{"formula": "NbMoS3Se", "sg": "P3m1, No. 156", "xc": "rVV10", "E_form [eV per atom]": -1.0}
{"formula": "La2VAsO8", "sg": "I-4m2, No. 119", "xc": "WC", "remark": "doubtful: it includes the strain energy of another functional's geometry", "E_mix (ref. LaVO4 and LaAsO4, both I41/amd) [meV atom⁻¹]": -0.541}
{"formula": "Pt5Tl", "sg": "Cmmm, No. 65", "xc": "HSE06 hybrid DFT", "computed band gap [eV]": 0.0}
{"formula": "ordered InAs0.25Sb0.75", "sg": "Pmm2, No. 25", "xc": "DFT (PBEsol)", "remark": "without LO-TO splitting", "maximum zone-center phonon frequency (no LO-TO splitting) [cm⁻¹]": 202}
{"formula": "Ti2Mo", "sg": "Fmmm", "xc": "SOGGA", "volume [Å³ per atom]": 16}
{"formula": "PtNiCuAl3", "sg": "P4mm, No. 99", "xc": "r2SCAN+rVV10", "E_form [eV per atom]": -0.6}
{"formula": "Sn3Ge4C", "sg": "P3m1", "case": "+2% uniaxial strain along [0001], other dimensions held", "xc": "PET-OMAD-S (machine-learned potential)", "lowest zone-center optical phonon frequency (negative if imaginary) [cm⁻¹]": 28.74}
{"formula": "Ca2FeO3", "sg": "Immm, No. 71", "xc": "HSE06 hybrid DFT", "remark": "not the ground state", "magnetization M [μ_B/atom]": 0.0}
{"formula": "ZrIr2SSe5", "sg": "Cm", "xc": "TM", "remark": "doubtful: it includes the strain energy of another functional's geometry", "E_form [eV per atom]": -0.7}
{"formula": "In3PAs2", "sg": "P3m1, No. 156", "xc": "PET-MAD-S 1.6 (machine-learned potential)", "E_form [eV per atom]": -0.4}
{"formula": "BaPtInSn2", "sg": "Imm2, No. 44", "case": "+1.6% equibiaxial strain in (001)", "xc": "optB88-vdW", "volume [Å³ per atom]": 28}
{"formula": "SrGdZn2Ga2", "sg": "P-3m1, No. 164", "xc": "LDA+U+SOC", "magnetization M [μ_B/atom]": 1.2}